Simulation summary

[PBEsol] substitutional Al at the Ir site of the Σ5 (310)[001] symmetric tilt grain boundary in CsCl-type IrAl, 0.85 nm² per antisite atom (remark: not checked against measurements): energy of the solute at its most stable segregation site minus that on a substitutional site in bulk IrAl = -1.66 eV